short-circuited RuO2(101)/P4mm-PbZr0.5Ti0.5O3(001)/RuO2(101) heterostructure with O-terminated RuO2 at both interfaces, 11 cation planes thick, ending in (Zr,Ti)O2, ordered alloy, rutile RuO2 strained to fit the film, abrupt single-domain model | TASK on r2SCAN+rVV10 geometries (remark: the same calculation in r2SCAN+rVV10 missed its lab check; the electrode is strained by up to 5.5%; an electrode reconstructed; sensitive to spin; includes any change in the interface's bonding) | change in the electron barrier on polarization switching (pointing away from the electrode minus toward it) 1.38 eV
the reaction N2O* → NO* + N* on Ru(0001) precovered with 1.3 cod per nm², 1.59 nm² cell, cod: 1,5-cyclooctadiene | optB88-vdW//rev-vdW-DF2 (remark: the same calculation in rev-vdW-DF2 missed its lab check on clean surfaces' barriers) | activation barrier from the adsorbed reactant 0.11 eV | reverse activation barrier from the separately adsorbed products 2.29 eV | energy of the transition state relative to the gas-phase reactant -1.32 eV